| compound | space group | system | functional | remark | result |
|---|---|---|---|---|---|
| ordered AlTa0.5Nb0.5O4 | Cm, monoclinic | neutral V_O defect (site 7 of 8), 36-atom supercell, elemental reference states | r2SCAN+rVV10 | doubtful: it includes the strain energy of another functional's geometry | defect formation enthalpy ΔH_f 7.1 eV |
| Ni4Zn | R-3m, rhombohedral | neutral V_Ni defect (next to 12 Ni), 35-atom cell, Ni-rich growth conditions | DFT-PBEsol | - | defect formation enthalpy ΔH_f 1.7 eV |
| Ag3TiF7 | R3m, rhombohedral | neutral H_i defect, 33-atom supercell, elemental reference states | DFT-PBEsol | - | defect formation enthalpy ΔH_f 0.2 eV |
| PbSnSe2 (11-20) surface | R-3m, rhombohedral | 6.4 Å thick layer | DFT (LDA) | - | CBM depth below vacuum 4.4 eV |